Computed values

r²SCAN ΔSCF on r²SCAN+rVV10 geometries predicts that a C atom (in C2H5; bonded to 3 H and C) of reacted GaEt3 (split into C4H10Ga (on Al and N) and C2H5 (on Al)) on clean AlN(10-10) surface (coverage 1.08 per nm²) (remark: not checked against measurements; other products may be lower) has a C 1s core-level shift with respect to C bound to 3 H and one C in gas-phase triethylgallium of -1.00 eV, an initial-state part of the C 1s shift (relative to C bonded to 3 H and C in gaseous GaEt3) of 0.42 eV and a screening contribution to the C 1s CLS vs. C bonded to 3 H and C in gas-phase triethylgallium of -1.42 eV. DD-PBE0 on HSE06 geometries predicts that a complex of silicon incorporated on the indium sublattice and a phosphorus monovacancy in ZB InP (charge +1, spin 1/2, about Cs symmetry, nucleus: P with 4 In at 2.55 to 2.57 Å, 6.28 Å from the atom with the most spin, mean of 2 alike) has a Voronoi spin population of the atom of 0.019 electrons. binary-encounter-Bethe (BEB) theory on G0W0 levels//ωB97X-D3(BJ) gives gaseous Zn(CH2tBu)Cl (name: chloro(neopentyl)zinc) (remark: this method missed its lab check) a maximum total electron-impact ionization cross section of 20.6 Å². HSE06 ΔSCF on r²SCAN+rVV10 geometries gives a surface O atom (bonded to H and Si, and to Hf of the adsorbate; donating an H bond to O; level with the adsorbate-free surface's top heavy atom) beside the adsorbed product of the step O-HfCl3* + H → O-HfCl2* + HCl (earlier: HfCl4 binds at O-H and loses Cl as HCl) on SiO$_{2}$(101) (α-cristobalite, single SiOH: 4.9 nm⁻²) (coverage 0.61 per nm²) (remark: its lab check passed, but had no case like this; the product may have lower forms) an O 1s binding energy (referenced to the vacuum level of the adsorbate-free surface, calibrated to one measured line) of 539.42 eV and an O 1s core-level shift with respect to the substrate line of 1.47 eV. optB88-vdW//rev-vdW-DF2 gives the reaction Al(CH$_{3}$)$_{3}$Cl* → Al(CH$_{3}$)$_{2}$Cl* + CH$_{3}$* on Al/Cu-terminated θ-CuAl$_{2}$(101) (remark: the same calculation in rev-vdW-DF2 missed its lab check) an activation energy from the adsorbed reactant of 0.18 eV. HSE06 on r²SCAN geometries gives an H atom (neighbours Zn at 1.68 Å (which has 3 O), In at 1.92 Å (5 O); nearest O at 2.70 and 2.81 Å) at an O vacancy holding one H (charge -1; as H on metal; the missing O was bonded to 2 In and 2 Zn; nearest metals Zn at 1.9 Å, In at 2.2 Å, In at 2.3 Å, Zn at 2.3 Å and Zn at 3.0 Å) in amorphous In-Ga-Zn-O (In:Ga:Zn = 3:1:1) (remark: such values missed their lab check, which had only other elements; a learned potential made the glass; it may ionize in a larger cell; metals trap two of the electrons, and in HSE06 such forms are almost never as stable as charge +1) a quadrupolar coupling C_Q(²H) of 0.070 MHz and a η (EFG) of 0.14. HISS gives arsenic incorporated on the gallium sublattice in cubic GaP (net spin 0 μB at charge +2 and 1 μB at charge +1) (remark: the same atoms are lower as another defect; such barriers missed their lab check, and real ones can be far lower) a Marcus barrier height for electron trapping at the defect with charge +2 of 1.39 eV, a classical hole capture barrier at charge +1 from the configuration coordinate diagram of 0.72 eV and a Marcus barrier for hole capture in charge state +1 of 0.56 eV. r2SCAN gives an O atom (bonded to 3 Ga; 3.06 Å from the defect) (the lower in shift of 2 such) at an O vacancy with one H 3.0 Å away (charge -1; as H on metal; the missing O was bonded to 3 Ga; the metals nearest to the vacant site are Ga at 1.5 Å, Ga at 1.8 Å, Ga at 2.3 Å, Ga at 3.2 Å and Ga at 3.5 Å) in amorphous Ga$_{2}$O$_{3}$ (remark: not checked against measurements; a learned potential made the glass; metals trap two of the electrons; without the cell's charged background, about 0.2 eV higher per unit of positive charge; with the core hole its sign may differ) an initial-state O 1s core-level shift (CLS) from the mean O binding energy in the defect-free film of -0.46 eV and an initial-state ΔBE(O 1s) vs. the same atom without the defect of 0.27 eV. r2SCAN gives Hf-doped Σ9 (221)[1-10] symmetric tilt grain boundary of fcc Cu (substituting for Cu 2.2 Å from the boundary plane, one solute atom per 0.77 nm²) (remark: this method missed its lab check) a dopant or impurity segregation energy, bulk Cu substitutional site as zero (negative if trapped) of -0.15 eV. r²SCAN+rVV10 predicts that one Ne atom in a-Ta$_{2}$O$_{5}$ (at one cell's bottleneck, in a ring of 5 Ta and 5 O atoms, centred 1.79 Å from the nearest atom of the undisturbed glass, closest contact Ne to O 2.19 Å) (remark: not checked against measurements; a learned potential made the glass) has a permeation barrier (highest point on the lowest-barrier path through the glass, relative to the free gas) of 1.95 eV, an E$_{a}$ for diffusion (highest transition state on the easiest route through the glass vs. the most stable site) of 1.94 eV and a permeation-barrier zero-point correction ΔE$_{ZPE}$ of 0.04 eV. PBEsol ΔSCF on r²SCAN geometries predicts that a Hf atom (bonded to 7 O at 2.08 to 2.22 Å; 1.9 Å from the defect's centre; 5.1 Å into the monoclinic HfO2(010) from the electrode's outer plane) at an O vacancy (4.1 Å into the monoclinic HfO2(010) from the electrode's outer plane) in a stack of monoclinic HfO2(010) between Pt(111) electrodes (remark: atoms' shifts narrowly missed their lab check; one small model of the interface; atoms move off their sites; the defect has rebonded away from its first site; the shift's zero is unsure by a few tenths of an eV; the frozen core made Hf's shifts 21% too large in test molecules) has a Hf 4f core-level binding-energy shift ΔE$_{B}$ from the mean peak position 3 to 5.5 Å from the metal in monoclinic HfO$_{2}$(010) with the defect absent of 0.33 eV, an initial-state Hf 4f binding-energy shift with respect to the mean peak position 3–5.5 Å from the metal in monoclinic HfO$_{2}$(010) without the defect of 0.44 eV and a core-hole screening contribution to the Hf 4f BE shift, referenced to the average over sites 3–5.5 Å from the metal in defect-free m-HfO$_{2}$(010) of -0.11 eV. HSE06 predicts that a complex of tin incorporated on the hafnium sublattice and the nitrogen interstitial in monoclinic HfO$_{2}$ (charge 0, spin 1/2, about C1 symmetry, nucleus: Hf with 6 O at 2.03 to 2.23 Å and 1 N at 2.41 Å, 2.41 Å from the atom with the most spin) has a Voronoi spin population of the atom of 0.026 electrons, a s-orbital spin population in the atom's PAW sphere of 0.001 electrons, a PAW-sphere p spin population of the atom of 0.003 electrons and a d-orbital spin population in the atom's PAW sphere of 0.017 electrons. PBEsol predicts that a-Ru$_{72}$Al$_{18}$C$_{10}$ (melt-quenched) (remark: some light atoms bonded to each other; a learned potential made the glass) has a typical nearest-neighbour C–C separation of 3.30 Å, a characteristic distance from C to its nearest Al neighbour of 2.77 Å, a characteristic distance from C to its nearest Ru neighbour of 2.01 Å, a typical nearest-neighbour Al–Al separation of 2.83 Å, a characteristic distance from Al to its nearest Ru neighbour of 2.49 Å and a typical nearest-neighbour Ru–Ru separation of 2.53 Å. r²SCAN+rVV10 predicts that HBr on the W-ended clean WC(0001) slab (coverage 1.14 per nm², reacted: split into Br (on W) and H (on W), 1 Br-H bond opened) (remark: this method missed its lab check; other products may be lower) has a reactive adsorption energy from the gas (negative if exothermic) of -3.82 eV. PBEsol gives Al,V-codoped polar orthorhombic HfO$_{2}$ (Pca2₁) with 9.38% Al and 9.38% V on the cation sites (stress-free, one quasi-random Hf26Al3V3O64 cell, single domain, axis 1 the long one and 3 along the polarization as counted from fluorite) (remark: not checked against measurements) a piezo coefficient d31 of -11.2 pm/V, a piezo coefficient d32 of -3.0 pm/V, a piezo coefficient d15 of -34.9 pm/V and a piezo coefficient d24 of 7.5 pm/V. r²SCAN on r²SCAN+rVV10 geometries gives a surface Ti atom (bonded to 8 Si, and to F of the adsorbate; 0.1 Å above the adsorbate-free surface's top heavy atom) beside reacted SiMe3F (split into C3H9Si (on Si and Ti) and F (on Ti)) on bare, unpassivated (001) surface of the C54 polymorph of TiSi$_{2}$ (coverage 0.64 per nm²) (remark: the thin slab distorts; the surface is metastable, as it has a lower form; other products may be lower) a ground-state partial charge on Ti from Bader analysis of 1.50 e and a Q$_{Bader}$ of Ti (final state, incl. core-hole charge) of 1.08 e. r2SCAN gives antipolar orthorhombic (Pbca) HfO2 with Sc on 6.25% of the cation sites and compensating vacancies on 1.56% of the O sites (clamped to the polar phase's (111) plane at +3% biaxial strain, in its own lowest orientation, one quasi-random Hf30Sc2O63 cell) (remark: not checked against measurements) a pseudocubic short-axis length of 5.088 Å, an intermediate axis length of the pseudocubic unit cell of 5.122 Å and a longest edge of the pseudocubic cell of 5.303 Å. rev-vdW-DF2 predicts that the surface reaction MoO$_{2}$Br$_{2}$* + SiH$_{3}$* → MoO$_{2}$Br* + SiH$_{3}$Br* on an Mo/Si-terminated (110) slab of tetragonal MoSi$_{2}$ (remark: this method puts whole depositions too far uphill) has a Δ$_{r}$E for separately adsorbed species of 0.17 eV. HSE06 on r²SCAN geometries gives an O atom (bonded to 3 Ga; 3.94 Å from the defect) at an O vacancy (charge +2; the missing O was bonded to 3 Ga; nearest metals Ga at 2.0 Å, Ga at 2.1 Å, Ga at 2.7 Å, Ga at 2.7 Å and Zn at 3.2 Å) in amorphous Ga-Zn-O with Ga:Zn = 5:1 (remark: such values missed their lab check; a learned potential made the glass) a C_Q(¹⁷O) of 5.90 MHz. harmonic transition-state theory on rev-vdW-DF2 gives the reaction H2O* → OH* + H* on Ru(10-15) precovered with 5.9 C2H5 per nm² (1.35 nm² cell) (remark: this method missed its lab check on clean surfaces' barriers; the layer has a lower arrangement that the search missed; the search may have missed a lower arrangement of the layer) a log10(k$_{1}$/s⁻¹), forward step, T = 200 °C of 7.0, a log10(k$_{1}$/s⁻¹), forward step, T = 300 °C of 7.9 and a log10(k$_{1}$/s⁻¹), forward step, T = 400 °C of 8.4. HSE06 gives lead incorporated on the zinc sublattice in wurtzite ZnO (net spin 1 μB at charge +1 and 0 μB at charge 0) a (0/1+) thermodynamic transition level above the valence band edge of 1.50 eV and a (0/1+) thermodynamic transition level below the conduction band edge of 1.05 eV. r²SCAN+rVV10//rev-vdW-DF2 gives solid Ti(C9H19O4Si2)2(OSiMe3)2 (C9H19O4Si2 has SMILES C[Si](C)(C)OC(=O)C=C([O-])O[Si](C)(C)C) (molecular crystal, space group C2/c, 2 formula units per primitive cell, hypothetical packing copied from the Zr analogue) (remark: the same calculation in rev-vdW-DF2 missed its lab check on differences between like compounds; melting and decomposition are ignored) a decimal logarithm of the saturated vapour pressure in Pa at 25 °C of -3.1, a decimal logarithm of the saturated vapour pressure in Pa at 75 °C of 0.2, a decimal logarithm of the saturated vapour pressure in Pa at 125 °C of 2.7, a decimal logarithm of the saturated vapour pressure in Pa at 175 °C of 4.6 and a T$_{sub}$(P$_{vap}$ = 1 Torr) of 386 K. PBEsol gives the band of the antisymmetric C-H stretch of CH3 bonded to C (one mode per cell) at the reacting site before the step Et* + H* → C2H6 (earlier: C2H6 dissociates at a bond to H) on clean Mo(110) (1.1 nm² cell) (remark: such values missed their lab check in r2SCAN+rVV10) a vibrational frequency in the harmonic approximation of 3054 1/cm. HSE06 on r²SCAN geometries predicts that an O atom (bonded to 2 In and 2 Ga; 2.44 Å from the defect) at an O vacancy holding one H (charge +1; as H on metal; the missing O was bonded to 2 In and 2 Ga; nearest metals Ga at 1.9 Å, Ga at 2.4 Å, In at 2.4 Å, In at 2.8 Å and In at 3.4 Å) in amorphous In-Ga-Zn-O (In:Ga:Zn = 2:3:1) (remark: such values missed their lab check; a learned potential made the glass) has a C_Q(¹⁷O) of 3.42 MHz.